First-principles data

Intact adsorbed iPrOH on Mo(110), with half a layer of O in threefold hollows (2×1) (coverage 0.89 per nm²) was studied in r²SCAN on r²SCAN+rVV10 geometries, where its work function of the adsorbate-covered surface equals 4.04 eV.

The Si primary knock-on atom (PKA) in Si (Fd3̄m) (144-atom simulation box at 0 K, one trajectory at recoil energy 18.8 eV, 4 bonded Si neighbours, knock-on along [-0.49 -1 -0.87] at 56° to the direction towards one of them, Si atom 3.6 Å forward along the recoil axis and 1.4 Å off it) was studied in r²SCAN molecular dynamics, where its recoil atom kinetic energy after 37.6 fs equals 7.28 eV, its recoil atom kinetic energy after 55.45 fs equals 6.76 eV, its recoil atom kinetic energy after 81.89 fs equals 0.09 eV and its recoil atom kinetic energy after 122.86 fs equals 0.03 eV.

Within r2SCAN, a Ga atom (bonded to 4 O; 2.58 Å from the defect) at an O vacancy holding two H (charge +2; as one H on metal and a hydroxyl; the missing O was bonded to 1 Ga and 3 Zn; nearest metals Zn at 1.8 Å, Zn at 1.9 Å, Zn at 2.7 Å, Ga at 3.1 Å and In at 3.4 Å) in amorphous InGaZnO4 (remark: not checked against measurements; a learned potential made the glass; without the cell's charged background, about 0.2 eV higher per unit of positive charge; with the core hole its sign may differ) is found to have an initial-state Ga 1s core-level shift (CLS) from the mean Ga binding energy in the defect-free film of 0.54 eV and an initial-state Ga 1s core-level shift (CLS) from the same atom's binding energy in the pristine structure of 0.33 eV.

Within LDA, wz-GaN with a cation-site Gd concentration of 33.3% ((0001) thin film under -2% biaxial strain, one quasirandom Ga₃₂Gd₁₆N₄₈ supercell, monodomain state) (remark: the same calculation in r2SCAN+rVV10 missed its lab check) is found to have an effective piezoelectric coefficient d33,f of a clamped film along the film normal of 4.15 pm/V.